Calculated properties

rev-vdW-DF2 run on the reaction Rh(CH2CHCHCH2)* → Rh(CH2CHCHCH)* + H* on Rh(111) finished: C-H distance in the transition state (breaking bond) = 1.60 Å, magnitude of the transition state's imaginary frequency (rigid slab) = 803 cm-1, net Bader charge on the adsorbate in the transition state = -0.13 e, zero-point correction to the forward barrier = -0.18 eV
rev-vdW-DF2 run on the reaction CH3CH2C(O)CHCHCHCH* + O* → CH3CHC(O)CHCHCHCH* + OH* on Ni(111) (remark: the barrier may be too low, as DFT didn't follow the whole path) finished: C-H distance in the transition state (breaking bond) = 1.51 Å, H-O distance in the transition state (forming bond) = 1.15 Å, magnitude of the transition state's imaginary frequency (rigid slab) = 863 cm-1, net Bader charge on the adsorbate in the transition state = -1.56 e, zero-point correction to the forward barrier = -0.14 eV
rev-vdW-DF2 run on the reaction CH2OH* → CHOH* + H* on Ru(0001) precovered with 3.9 O per nm², 1.02 nm² cell finished: C-H distance in the transition state (breaking bond) = 1.60 Å, magnitude of the transition state's imaginary frequency (rigid slab) = 806 cm-1, net Bader charge on the adsorbate in the transition state = -0.26 e, zero-point correction to the forward barrier = -0.15 eV
rev-vdW-DF2 run on *N(CH3)3 → *CH3N(CH2)CH3 + *H on the Al/Ni-terminated NiAl(110) facet finished: C-H distance in the transition state (breaking bond) = 1.55 Å, magnitude of the transition state's imaginary frequency (rigid slab) = 1034 cm-1, net Bader charge on the adsorbate in the transition state = -0.41 e, zero-point correction to the forward barrier = -0.17 eV
rev-vdW-DF2 run on CHNH2* → CNH2* + H* on Mo(110) finished: C-H distance in the transition state (breaking bond) = 1.61 Å, magnitude of the transition state's imaginary frequency (rigid slab) = 873 cm-1, net Bader charge on the adsorbate in the transition state = -0.85 e, zero-point correction to the forward barrier = -0.12 eV
rev-vdW-DF2 run on CH3CH_ads → CH2CH_ads + H_ads on silicon-terminated tetragonal MoSi2(112) finished: C-H distance in the transition state (breaking bond) = 1.64 Å, magnitude of the transition state's imaginary frequency (rigid slab) = 1013 cm-1, net Bader charge on the adsorbate in the transition state = -1.15 e, zero-point correction to the forward barrier = -0.16 eV
rev-vdW-DF2 run on *C2H6 → *C2H5 + *H on the Hf/N-terminated HfN(100) facet (remark: the program warned about an electronic state) finished: C-H distance in the transition state (breaking bond) = 1.60 Å, magnitude of the transition state's imaginary frequency (rigid slab) = 1106 cm-1, net Bader charge on the adsorbate in the transition state = -0.60 e, zero-point correction to the forward barrier = -0.19 eV
rev-vdW-DF2 run on reaction Cu(hfac)(vtms)* → Cu(CF3C(O)CC(CF3)O)(vtms)* + H* on Al-terminated θ-CuAl2(001), hfac: hexafluoroacetylacetonate, vtms: vinyltrimethylsilane, SiC5H12 (remark: it probably has a faster way to split) finished: C-H distance in the transition state (breaking bond) = 1.68 Å, magnitude of the transition state's imaginary frequency (rigid slab) = 672 cm-1, zero-point correction to the forward barrier = -0.23 eV
rev-vdW-DF2 run on CH3C(CH)NC(CH3)NC(CH2)CH2* → CH3C(C)NC(CH3)NC(CH2)CH2* + H* on Cu(111) finished: C-H distance in the transition state (breaking bond) = 1.80 Å, magnitude of the transition state's imaginary frequency (rigid slab) = 918 cm-1, net Bader charge on the adsorbate in the transition state = -1.19 e, zero-point correction to the forward barrier = -0.19 eV
rev-vdW-DF2 run on *CH2CCHC → *CH2CCC + *H on the Ni/Si-terminated NiSi(111) facet finished: C-H distance in the transition state (breaking bond) = 1.70 Å, magnitude of the transition state's imaginary frequency (rigid slab) = 903 cm-1, net Bader charge on the adsorbate in the transition state = -2.81 e, zero-point correction to the forward barrier = -0.15 eV
rev-vdW-DF2 run on the reaction CH3CHCH2* → CH2CHCH2* + H* on Ir(111) finished: C-H distance in the transition state (breaking bond) = 1.45 Å, magnitude of the transition state's imaginary frequency (rigid slab) = 746 cm-1, net Bader charge on the adsorbate in the transition state = 0.07 e, zero-point correction to the forward barrier = -0.11 eV
rev-vdW-DF2 run on conversion of the ring species cyclo[C(CH2CH3)CH2CH2CH2CH]* to cyclo[C(CH2CH3)CH2CH2CHCH]* with release of H* onto Co(0001) finished: C-H distance in the transition state (breaking bond) = 1.51 Å, magnitude of the transition state's imaginary frequency (rigid slab) = 852 cm-1, net Bader charge on the adsorbate in the transition state = -0.43 e, zero-point correction to the forward barrier = -0.13 eV
rev-vdW-DF2 run on the reaction CH3CH(CH3)O* → CH3C(CH3)O* + H* on W(110) finished: C-H distance in the transition state (breaking bond) = 1.56 Å, magnitude of the transition state's imaginary frequency (rigid slab) = 1004 cm-1, net Bader charge on the adsorbate in the transition state = -0.81 e, zero-point correction to the forward barrier = -0.19 eV
rev-vdW-DF2 run on *CH3C(CH)CH3 → *CH3C(C)CH3 + *H on the Al/Co-terminated CoAl(110) facet finished: C-H distance in the transition state (breaking bond) = 1.54 Å, magnitude of the transition state's imaginary frequency (rigid slab) = 654 cm-1, net Bader charge on the adsorbate in the transition state = -0.77 e
rev-vdW-DF2 run on reaction cyclo[CH2CH2CH2CH2CH2CH]* → cyclo[CH2CH2CH2CH2CHCH]* + H* on Si-terminated Mo3Si(110) finished: C-H distance in the transition state (breaking bond) = 1.78 Å, magnitude of the transition state's imaginary frequency (rigid slab) = 844 cm-1, net Bader charge on the adsorbate in the transition state = -0.89 e, zero-point correction to the forward barrier = -0.17 eV
rev-vdW-DF2 run on *CH3NCH2 → *CH3NCH + *H on the Al/Rh-terminated RhAl(110) facet finished: C-H distance in the transition state (breaking bond) = 1.54 Å, magnitude of the transition state's imaginary frequency (rigid slab) = 716 cm-1, net Bader charge on the adsorbate in the transition state = -0.67 e, zero-point correction to the forward barrier = -0.13 eV
rev-vdW-DF2 run on the reaction C2H2* → CHC* + H* on N-terminated ε-TaN(10-11) finished: C-H distance in the transition state (breaking bond) = 1.88 Å, magnitude of the transition state's imaginary frequency (rigid slab) = 825 cm-1, net Bader charge on the adsorbate in the transition state = -1.49 e, zero-point correction to the forward barrier = -0.18 eV
rev-vdW-DF2 run on the reaction (Cp)* → cyclo[CCHCHCHCH]* + H* on Si-terminated MnP-type RhSi(011) (axes b < a < c) (remark: the barrier may be too low, as DFT didn't follow the whole path) finished: C-H distance in the transition state (breaking bond) = 1.78 Å, magnitude of the transition state's imaginary frequency (rigid slab) = 545 cm-1, net Bader charge on the adsorbate in the transition state = -0.59 e, zero-point correction to the forward barrier = -0.16 eV
rev-vdW-DF2 run on the reaction C6H6* → cyclo[CCHCHCHCHCH]* + H* on Si-terminated C49-TiSi2(021) (axes a < c < b) finished: C-H distance in the transition state (breaking bond) = 1.54 Å, magnitude of the transition state's imaginary frequency (rigid slab) = 1031 cm-1, net Bader charge on the adsorbate in the transition state = -0.64 e, zero-point correction to the forward barrier = -0.18 eV
rev-vdW-DF2 run on reaction Ti(CH3CH(CH2)CH3)I3* → Ti(CH3C(CH2)CH3)I3* + H* on Al-terminated γ-TiAl(110) (remark: further bonds break past the saddle) finished: C-H distance in the transition state (breaking bond) = 1.76 Å, magnitude of the transition state's imaginary frequency (rigid slab) = 967 cm-1, net Bader charge on the adsorbate in the transition state = -1.91 e, zero-point correction to the forward barrier = -0.22 eV
rev-vdW-DF2 run on reaction cyclo[CH2CH2CH2CHCH]* → cyclo[CH2CH2CHCHCH]* + H* on Al-terminated Al3Ti(110) finished: C-H distance in the transition state (breaking bond) = 1.52 Å, magnitude of the transition state's imaginary frequency (rigid slab) = 1120 cm-1, net Bader charge on the adsorbate in the transition state = -0.92 e, zero-point correction to the forward barrier = -0.18 eV
rev-vdW-DF2 run on *CH3CH(CH3)NC(CH3)N → *CH3C(CH3)NC(CH3)N + *H on the Co/Si-terminated CoSi(100) facet finished: C-H distance in the transition state (breaking bond) = 1.67 Å, magnitude of the transition state's imaginary frequency (rigid slab) = 302 cm-1, net Bader charge on the adsorbate in the transition state = -0.96 e, zero-point correction to the forward barrier = -0.19 eV